At the harmonic transition-state theory on r²SCAN+rVV10//rev-vdW-DF2 level, decomposition of adsorbed CCHCHCHCHC to adsorbed CHCHCHCHC and adsorbed atomic carbon on the Ir(111) surface (remark: the same calculation in rev-vdW-DF2 missed its lab check on barriers) shows a log10 of the forward rate coefficient in s⁻¹ at 200 °C of -8.0, a log10 of the forward rate coefficient in s⁻¹ at 300 °C of -4.1, a log10 of the forward rate coefficient in s⁻¹ at 400 °C of -1.3 and a log₁₀(k_−1/s⁻¹), reverse step, per site with θ = 1 for each reacting adsorbate, T = 300 °C of -4.5.